First-principles data

1. Bi2AlRuO6 [#148]: r2SCAN (remark: doubtful: it includes the strain energy of another functional's geometry) mixing energy relative to BiRuO3 and BiAlO3 in the R3c structure 23.77 meV atom⁻¹